Calculated properties

AlFI adsorbed on Al-terminated D023-ZrAl3(110) by rev-vdW-DF2 -> minimum bond length from adsorbed-species aluminum to surface zirconium 2.72 angstrom, nearest-neighbour distance from adsorbate Al to surface Al 2.80 angstrom, minimum bond length from adsorbed-species fluorine to surface aluminum 1.93 angstrom, d(Al–F) in the adsorbate 1.83 angstrom, d(Al–I) in the adsorbate 2.53 angstrom